DFT results

Crystal; Symmetry; Case; Method; Remark; Eigenvalue of A(²⁹Si) closest to zero [MHz]; Median-magnitude eigenvalue of A(²⁹Si) [MHz]; Largest-magnitude principal component of A(²⁹Si) [MHz]
diamond cubic Si; Fd-3m; Se-Pt pair (SeSi–PtSi), charge +1, spin 1/2, about C1 symmetry, nucleus: Si with 4 Si at 2.35 to 2.38 Å, 3.85 Å from the atom with the most spin; HSE; "sensitive to the k-mesh; rough, as it's sensitive to the k-mesh; the isotropic part lacks core polarization"; -28.9; -30.1; -42.6